First-principles data

HSE06 run on monoclinic ZrO2 (P21/c), Sc on Zr's site next to interstitial H, charge +1, spin 1/2, about C1 symmetry, nucleus: O with 3 Zr at 2.06 to 2.17 Å, 2.8 Å from the atom with the most spin (remark: a lower, rearranged state exists) finished: integrated p spin density inside the atomic PAW sphere = 0.023 electrons
r2SCAN+rVV10 run on fluorinated rutile SnO2(110), with 9.3 F per nm², reaction SnBr* + 3 F* → Sn vacancy + SnF3Br(g) at a top Sn atom (originally bonded to 5 O and 1 F), 1.29 nm² cell (remark: not checked against measurements; sensitive to the slab's thickness) finished: E_des of the etch product = 5.71 eV